{"compound": "HBr on C-type (bixbyite) In₂O₃(111) after fluorination to 10.1 F per square nanometre", "system": "coverage 0.56 per nm², intact", "method": "r2SCAN+rVV10", "remark": "one of several forms of this termination; at best metastable, as a reacted form is lower in r2SCAN+rVV10", "deformation energy of the substrate [eV]": 0.15, "E(adsorbate in adsorbed geometry) − E(relaxed free adsorbate) [eV]": 0.00, "adsorbate-surface interaction energy E_int at the adsorbed geometry [eV]": -0.74, "non-local dispersion part of the adsorption energy [eV]": -0.19, "change in zero-point vibrational energy on adsorption [eV]": 0.05, "highest-frequency harmonic mode of the adsorbate [1/cm]": 2522}
{"compound": "alpha-Al2O3", "space_group": "R-3c", "system": "C on O's site next to Ga on Al's site, charge +3, spin 1/2, about C1 symmetry, nucleus: O with 3 Al at 1.84 to 1.96 Å and 1 Ga at 1.91 Å, 2.58 Å from the atom with the most spin", "method": "PBEsol on HSE06 geometries", "isotropic ¹⁷O hyperfine constant A_iso [MHz]": -14.5, "anisotropic part b of the ¹⁷O hyperfine interaction (A∥ = a_iso + 2b) [MHz]": -9.87, "¹⁷O quadrupole coupling constant [MHz]": 3.01, "site spin magnetisation (Voronoi-cell integration) [electrons]": 0.058}
{"compound": "amorphous GaZnO_x (Ga/Zn = 1/1)", "system": "Zn atom (bonded to 3 O and 1 H; to 3 O without the defect; 1.70 Å from the defect) at an O vacancy holding one H (charge -1; as H on metal; the missing O was bonded to 1 Ga and 3 Zn; nearest metals Zn at 1.7 Å, Zn at 1.9 Å, Ga at 2.2 Å, Zn at 2.6 Å and Ga at 3.2 Å)", "method": "r2SCAN", "remark": "not checked against measurements; a learned potential made the glass; metals trap two of the electrons; without the cell's charged background, about 0.2 eV higher per unit of positive charge; with the core hole its sign may differ", "initial-state chemical shift of the Zn 1s binding energy from its mean in the defect-free film [eV]": 0.15, "initial-state Zn 1s core-level binding energy shift relative to the same atom in the defect-free structure [eV]": -0.48}
{"compound": "single adatom of W on Ta(110) with one quarter of its top-layer sites taken by Bi", "method": "r2SCAN+rVV10", "remark": "a lower site may have been missed; the adatom is metastable, as it's lower once it enters or rearranges the surface; probably depends on the cell's size; the added element's arrangement is assumed", "adatom–Ta bond length (shortest) at the most stable site [angstrom]": 2.49, "height above the topmost atom of the clean surface at the most stable adsorption site [angstrom]": 1.13, "Bader charge in the most favourable adsorption site [e]": -0.52, "size of the adatom's Hirshfeld spin moment at its lowest-energy binding site [μB]": 0.00}